DFT results

gaseous GeCl2(NH2)2, name: diaminodichlorogermane / binary-encounter-Bethe (BEB) theory on Hartree-Fock orbitals with an ωB97M-V threshold (remark: not checked against measurements) / maximum total EI cross section 13.9 Å² / electron energy at the peak of the ionisation cross section 74 eV